Calculated properties

We ran LAK on r²SCAN geometries on an O atom (bonded to 1 In, 1 Ga and 1 Zn; 3.28 Å from the defect) at an O vacancy (charge +2; the missing O was bonded to 2 In and 1 Ga; nearest metals In at 2.6 Å, In at 2.6 Å, Zn at 2.8 Å, In at 2.9 Å and Ga at 3.1 Å) in amorphous InGaZnO4 (cooled at 270 K/ps) (remark: such values missed their lab check; a learned potential made the glass) and found that its electric quadrupole coupling constant C_Q of the O-17 nucleus is 4.57 MHz.

We ran r²SCAN on Ti at the fcc Rh Σ7 (321)[-111] symmetric tilt GB (substituting on the most compressed Rh site, one solute atom per 0.81 nm²) (remark: this method missed its lab check) and found that its segregation energy relative to a substitutional site in bulk Rh (negative = favorable segregation) is 0.04 eV.

We ran RPBE//rev-vdW-DF2 on the reaction Ta(NH2)Cl2* → Ta(HCl)(NH)Cl* on N-terminated ε-TaN(10-11) and found that its activation energy from the adsorbed reactant is 2.65 eV.

When gaseous BCl(OEt)⁺ (singlet, cation of: chloro(ethoxo)boron) is calculated with ωB97X-D3(BJ), the B partial atomic charge (Hirshfeld) is 0.49 e, the Cl partial atomic charge (Hirshfeld) is 0.20 e and the Hirshfeld charge on the ethoxy ligand is 0.30 e.

We ran B3LYP-D4/C-PCM with no outer waters on the neutral complex [Zn(HCO₃)(OH)(H₂O)₃] in water (trigonal bipyramidal, singlet, ligand bound by 1 O, protonated at O; ligand, in any protonation state: carbonate) and found that its highest ν_harm is 3831 cm⁻¹.

When gaseous Si(O)HMe (name: hydrido(methyl)oxosilicon) is calculated with r²SCAN-D4//ωB97X-D3(BJ) (remark: not checked against measurements; the ion is at best metastable), the adiabatic IP is 9.79 eV.

When the gas-phase reaction SiMeCl3 + NH3 → SiCl3(NH2) + CH4 is calculated with transition-state theory on ωB97M(2)//PBE0-D3(BJ) (remark: not checked against measurements; the barrier from the reactants' complex may be much higher), the log10 of the pseudo-first-order rate coefficient (s⁻¹) at 200 °C under 100 Pa of the co-reactant is -21.3, the log10 of the pseudo-first-order rate coefficient (s⁻¹) at 300 °C under 100 Pa of the co-reactant is -17.2 and the log10 of the pseudo-first-order rate coefficient (s⁻¹) at 400 °C under 100 Pa of the co-reactant is -14.2.

When the etch step (*Si)Si(OH)3 → *Si(OH) + Si(OH)2(g) (Si(OH)2 leaving) on (111) surface of silicon with every outermost atom terminated by a single hydrogen atom (1.15 nm² cell) is calculated with rev-vdW-DF2//r²SCAN+rVV10 (remark: r2SCAN+rVV10 missed its lab check on barriers; a lower path may exist; the products lie above the transition state; the saddle covers only part of the step), the activation energy E_a is 1.71 eV and the ΔE_overall (maximum of later-state minus earlier-state energy, incl. desorption) is 1.98 eV.

We ran r²SCAN+rVV10 on the reaction Mo(cht)(CO)3 → Mo(cht)(CO)2* + CO* (Mo(cht)(CO)3 = tricarbonyl(cycloheptatriene)molybdenum) at a full inhibitor layer of trimethoxy(propyl)silane (bound by Si(nPr)(OMe)3 → SiC5H13O2* + CH2O* + ½ H2; 2.0 per nm²), less one molecule per cell, on pristine Mo(110) (1.54 nm² cell) (remark: not checked against measurements; the inhibitors move aside, over an unknown barrier) and found that its energy of the adsorbed products relative to the separated reactants is -5.96 eV.

We ran r²SCAN on interfacial Al at coincident Cu(111)/3C-SiC(-1-1-1) (C-terminated) (one solute atom per 0.72 nm², matched at 13:9 surface cells, rotated by 13.9°, SiC strained by -1.4% and -1.4%) (remark: this method missed its lab check; an idealized interface, with no sites tried inside the SiC; includes a transfer of charge that parted faces wouldn't have) and found that its solute-induced change in the work of separation per solute atom in the Rice-Wang model, solute on the SiC side after fracture (negative = embrittling) is -1.38 eV and its areal change in work of separation caused by the solute (negative if embrittling), solute on the SiC fracture surface is -0.31 J m⁻².

We ran PBEsol on r²SCAN+rVV10 geometries on a slab model of the orthorhombic Pca21 Hf₀.₅Zr₀.₅O₂ (011) surface (free-standing, 8 cation layers) (polar axis c, Hf and Zr in alternate planes, at -1.5% biaxial strain, with 1 × (OH⁻ added on the positive face and H⁺ added on the negative face) per 36 Å² cell) (remark: not checked against measurements; sensitive to the arrangement of H) and found that its vacuum level (VL) offset of the +P face with respect to the −P face is 0.80 eV.

We ran PBEsol on r²SCAN+rVV10 geometries on a perovskite (SrTiO₃)_8 cell with Zn occupying 1 and Ta occupying 2 of the Ti positions (lowest arrangement found, stress-free, space group P1, pseudocubic axes a ≤ b ≤ c) (remark: not checked against measurements; its symmetry isn't settled) and found that its avg. Sr Born effective charge (BEC, aa component) is 2.54 e, its avg. Sr Born effective charge (BEC, bb component) is 2.54 e, its average dynamical effective charge of strontium in the c direction is 2.64 e, its avg. Ti Born effective charge (BEC, aa component) is 6.61 e, its avg. Ti Born effective charge (BEC, bb component) is 6.62 e and its average dynamical effective charge of titanium in the c direction is 6.44 e.